Computed values

Crystal & Case & Method & Remark & Relative energy of substitutional Ar, referenced to the most stable Ar state there [eV] & Energy of substitutional Ar paired with an Rh-site vacancy, relative to the lowest-energy Ar state there [eV] \\
\hline
Ar diffusion along the coincidence-site-lattice interface between Rh(111) and Al-terminated α-Al2O3(0001) & matched at 3:1 surface cells, rotated by 30°, Al2O3 strained by -2.2% and -2.2% & r2SCAN & this method missed its lab check; an idealized interface; the cell's two interfaces act on each other across the thin layer & 1.33 & 0.00 \\